First-principles data

When anatase TiO2 (space group I41/amd) is calculated with r2SCAN+U, the bulk modulus is 198 GPa. When it is measured, the bulk modulus is 179 GPa (anatase, isothermal, high-pressure compression). When Ca3 Mg1 O8 Ti2 (space group P2$_1$/c) is calculated with r2SCAN, the net magnetic moment is 0.00 μB per atom. We ran r2SCAN on the (0001) face of Mg4 O9 V2 (space group P$\bar{3}$c1) and found that its surface energy is 0.98 J/m². When Al1 Te3 (space group Ibam) is calculated with r2SCAN+D4, the density is 3.88 g/cm³, the energy above competing phases is 162 meV/atom and the states at Fermi level is 0.47 per eV per atom. When RuPt (space group P4/nmm) is calculated with r2SCAN, the bulk modulus is 299 GPa. We ran r2SCAN on La1 Mo1 O5 (space group P$\bar{1}$) and found that its shear modulus is 42 GPa and its Young's modulus is 113 GPa. We ran r2SCAN on trisilver phosphate (space group P$\bar{4}$3m) and found that its density is 6.08 g/cm³ and its cohesive energy is 4.11 eV/atom. As measured, Ag3PO4 (P-43n) has a density of 6.37 g/cm³. We ran r2SCAN on Ti6TaPd9 (space group P4/mmm) and found that its bulk modulus is 173 GPa. We ran r2SCAN+U on wilhelmkleinite (ZnFe$_2$(AsO$_4$)$_2$(OH)$_2$) and found that its capacity on filling it with Li is 107 mAh/g. We ran r2SCAN on the (21$\bar{3}$1) face of Hf2 Re1 W3 (space group R$\bar{3}$m) and found that its work function is 3.86 eV. We ran r2SCAN+U on Bi1 La1 O3 (space group P$\bar{4}$3m) and found that its formation energy is -2.61 eV per atom. When Ca1 Cd1 Se2 (space group R$\bar{3}$m) is calculated with r2SCAN+rVV10, the shear modulus is 30 GPa and the Young's modulus is 78 GPa. When N10 Sc8 W1 (space group C2/m) is calculated with LDA, the shear modulus is 159 GPa and the Young's modulus is 384 GPa. We ran r2SCAN on Ba2Sr4NiCoFeMo3O18 (space group P3) and found that its net magnetic moment is 0.17 μB per atom. We ran r2SCAN+rVV10 on Au1 Ba1 Cu1 (space group P6$_3$/mmc) and found that its bulk modulus is 53 GPa. We ran r2SCAN on LiLa2LuSi2O8F2 (space group P21) and found that its formation energy is -3.54 eV per atom.